DFT results

Mg2TeS in Cmmm by HSE (remark: doubtful: two programs disagree under PBEsol) => transverse speed of sound in a polycrystal 2.059 km/s, elastic Debye temperature 225.1 K
AlHg<sub>4</sub>Rb<sub>2</sub>ScTe<sub>8</sub> in P222 by MACE-MPA-0 (machine-learned potential) => transverse speed of sound in a polycrystal 1.018 km/s, elastic Debye temperature 97.88 K